Simulation summary

HSE06 run on c-indium(III) oxide, complex formed by a Mo-on-In substitution and the F interstitial, in its lowest form at each charge (remark: the supercell may bias an open shell's anisotropy; not checked against measurements) finished: lowest principal value of the elastic dipole (positive if it expands the crystal) (charge +1, Fermi level at the valence band top) = -1.5 eV, middle principal value of the elastic dipole (positive if it expands the crystal) (charge +1, Fermi level at the valence band top) = 0.7 eV, highest principal value of the elastic dipole (positive if it expands the crystal) (charge +1, Fermi level at the valence band top) = 4.6 eV
rev-vdW-DF2 on r2SCAN+rVV10 geometries run on amorphous sp²-bonded BN, reaction B-N + HCl → B-Cl + H-N of one molecule with one B-N bond, at one 1.44 Å bond picked as typical, with the attacked B bonded to 3 N, and the leaving N to 3 B at angles of 110° and 119° to the bond (remark: barely checked against measurements; the glass is a bond-switching model; probably about 0.2 eV too low, to judge by coupled cluster on molecules; the highest of 2 saddles; a higher saddle may lie on the way) finished: transition-state energy (relative to the free gas and the empty glass) = 2.03 eV, activation barrier (from the molecule's lowest state beside the bond) = 1.73 eV
HSE06-D3(BJ)//r2SCAN+rVV10 run on hydroxylated wurtzite ZnO(10-10), with 3.0 terminal OH, 3.0 bridging OH and 3.0 H2O per nm², etch step *Zn + *OH + HF(g) → *Zn-F + H2O(g) (HF turning OH into H2O), 1.34 nm² cell finished: lowest unoccupied level of the slab (after the step, with any gaseous product gone, relative to vacuum) = -3.97 eV
vdW-DF2 run on (2,4-dimethylpentadienyl)(ethylcyclopentadienyl)ruthenium adsorbed on bare RuO2(110), coverage 0.85 per nm², intact (remark: the same calculation in r2SCAN+rVV10 missed its lab check; partly dissociated, with a bond stretched by over 18%) finished: adsorption energy (negative if bound) = -2.02 eV
r2SCAN run on amorphous oxide with a metal composition of In:Ga:Zn = 2:3:1, O atom (bonded to 1 In and 2 Ga; 3.63 Å from the defect) at interstitial H (charge +1; as a hydroxyl; nearest metals Ga at 2.4 Å, Ga at 2.5 Å, Ga at 3.2 Å, Ga at 3.2 Å and In at 3.5 Å) (remark: such values missed their lab check; a learned potential made the glass; includes a lasting rearrangement of the glass) finished: quadrupole coupling C_Q of ¹⁷O = 5.29 MHz, field-gradient asymmetry η = 0.58
binary-encounter-Bethe (BEB) theory on Hartree-Fock orbitals with an ωB97M-V threshold run on gaseous Hf(NMe2)3(OAc), name: (acetato)tris(dimethylamido)hafnium (remark: not checked against measurements) finished: electron-impact ionization rate coefficient (Maxwellian electrons, kT = 2 eV) = 1e-15 m³/s, electron-impact ionization rate coefficient (Maxwellian electrons, kT = 3 eV) = 6.8e-15 m³/s, electron-impact ionization rate coefficient (Maxwellian electrons, kT = 5 eV) = 4.2e-14 m³/s, electron-impact ionization rate coefficient (Maxwellian electrons, kT = 10 eV) = 2.2e-13 m³/s
HSE06 on r2SCAN geometries run on amorphous oxide with a metal composition of In:Ga:Zn = 3:2:1, In atom (bonded to 5 O; to 6 O without the defect; 2.50 Å from the defect) at an O vacancy (charge +2; the missing O was bonded to 4 In; nearest metals In at 2.2 Å, In at 2.4 Å, In at 2.5 Å, In at 2.5 Å and In at 3.0 Å) (remark: such values missed their lab check, which had only other elements; a learned potential made the glass) finished: quadrupole coupling C_Q of ¹¹⁵In = -314 MHz
r2SCAN molecular dynamics run on initially bare amorphous HfO2, with O replaced by 2 Cl at 7.5 per nm², recoil ejection of HfCl4 from the surface, kick along the outward normal to the group HfCl4 as a whole with ligands that it shared with its neighbours, which has 2 Hf-Cl and 1 Cl-Hf bonds to the surface and whose Hf lies 1.39 Å below the highest atom, 1.19 nm² cell at 0 K, one trajectory after a recoil of 5.693 eV (remark: a learned potential made the glass) finished: gain in potential energy (at 602.02 fs) = 2.53 eV, gain in potential energy (at 671.02 fs) = 3.08 eV
B3LYP-D4/C-PCM run on third intermediate in the aqueous cleavage of the Ge-N bond of GeF3-NH2 (a cluster model of the oxidised surface of a nitride of Ge) by F⁻, 3 further explicit waters, etchant at 1 mol/L, associative path; at this point: adduct finished: Ge-N distance (bond to the leaving group) = 2.004 Å, Ge-O distance (new bond) = 1.762 Å, angle between the new bond and the bond to the leaving group = 98 degrees
B3LYP-D4/C-PCM run on aqueous-phase Si–Br bond breaking induced by the HF2⁻ ion in Si(SiH3)3–Br (model cluster for halogen-etched silicon), 3 further explicit waters, etchant at 1 mol/L, associative path (remark: this method missed its lab check; rough, as its top isn't a saddle) finished: Gibbs energy rise at 25 °C (between the two points that set ωB97M-V's barrier) = 33.2 kJ/mol
RPBE//rev-vdW-DF2 run on reaction Al(N(CH3)2)(hfac)* → Al(N(CH3)2)* + hfac* on Al/Cu-terminated θ-CuAl2(101), hfac: hexafluoroacetylacetonate (remark: the surface itself rearranges; a much lower path may exist; DFT didn't follow the whole path; the top lies below the separated reactants or products) finished: activation barrier from the adsorbed reactant = 1.42 eV
PBEsol on HSE06 geometries run on hexagonal La2O3 (space group P-3m1), Ge on La's site, charge 0, spin 1/2, about C3v symmetry, nucleus: La with 7 O at 2.34 to 2.78 Å, 6.65 Å from the atom with the most spin (remark: this charge is never the stable one; the isotropic part lacks core polarization) finished: isotropic ¹³⁹La hyperfine coupling a = 7.54 MHz, axial ¹³⁹La hyperfine coupling b (A∥ = a + 2b) = 0.12 MHz
LAK on r2SCAN geometries run on Ga2O3 in the amorphous state, O atom (bonded to 3 Ga at 1.88 to 1.96 Å), defect-free, quenched sample 7 (remark: such values missed their lab check; a learned potential made the glass) finished: quadrupole coupling C_Q of ¹⁷O = 4.05 MHz
r2SCAN on r2SCAN+rVV10 geometries run on amorphous LaAlO3, reaction La-O + H2 → La-H + H-O of one molecule with one La-O bond, at one 2.64 Å bond picked as typical, with the attacked La bonded to 7 O, and the leaving O to 2 Al and 1 La at angles of 92° and 113° to the bond (remark: barely checked against measurements; a learned potential made the glass; other bonds change too; probably about 0.2 eV too low, to judge by coupled cluster on molecules; the search is unsure in glasses with a metal; the attacked bond doesn't fully break) finished: transition-state energy (relative to the free gas and the empty glass) = 2.01 eV, activation barrier (from the molecule's lowest state beside the bond) = 1.76 eV
PBEsol run on a 4-atom Pt cluster on θ-TaN(0001), with a full layer of NH in the places of the next N, lowest form found, unreacted with the surface (remark: the same calculation in r2SCAN+rVV10 missed its lab check; a larger cell may hold a lower, longer shape; rests on an intact structure that is metastable against reacting with the surface; the program warned about an electronic state; an idealized termination) finished: binding energy per atom against free atoms (positive if bound) = 3.87 eV
rev-vdW-DF2//r2SCAN+rVV10 run on hydroxylated bixbyite Y2O3(111), with 3.1 bridging OH per nm², reaction O-Y(MeCp)2* + H2O → O-Y(MeCp)(OH)* + MeCpH (co-reactant's ligand exchange; following O-H* + Y(MeCp)3 → O-Y(MeCp)2* + MeCpH; the grafted Y is bonded to one O and one OH of the surface), 1.94 nm² cell (remark: not checked against measurements) finished: adsorption energy before reaction (negative if bound) = -0.96 eV, reaction energy (from the separated reactants to the separated products) = 0.21 eV, reaction energy (from the separated reactants to the separated products, at the best site found) = -0.55 eV, reaction energy (from the separated reactants to the adsorbed products, before desorption) = -0.25 eV, desorption energy of the gaseous product = 0.46 eV